1. a-InGaZnO4 at a low density of 5.53 g/cm³, Zn atom (bonded to 5 O; 3.20 Å from the defect) at interstitial H (charge -1; as a hydroxyl; nearest metals In at 2.5 Å, In at 2.7 Å, Ga at 2.9 Å, In at 3.0 Å and Ga at 3.0 Å): LAK on r²SCAN geometries (remark: such values missed their lab check; a learned potential made the glass; it may ionize in a larger cell; metals trap two of the electrons, and in HSE06 such forms are almost never as stable as charge +1) quadrupole coupling C_Q of ⁶⁷Zn 16.5 MHz
2. gas-phase dissociative electron attachment e⁻ + GeCl2(NHMe2) → GeCl(NHMe2)⁻ (as loosely held pieces) + Cl: PBE0-D3(BJ)//ωB97X-D3(BJ) (remark: not checked against measurements) thermochemical threshold energy at 0 K 3.58 eV